crystal	symmetry	case	functional	result
In8TeSeS2	Cm	-	PET-OMAD-S (machine-learned potential)	E_form -0.3 eV atom⁻¹
copper cadmium tin sulfide	Fmm2	-	TASK	electron effective mass 0.17 mₑ
Y2GaSnGe	P21/m	neutral Ga vacancy, 30-atom cell	DFT-PBEsol	average DOS within approximately ±0.4 eV of the Fermi level 0.548 states/eV per atom
BeCdHgS3(11-20) surface	P3m1	3.9-Å-thick slab	hybrid DFT (HSE06)	calculated minimum direct energy gap 3.261 eV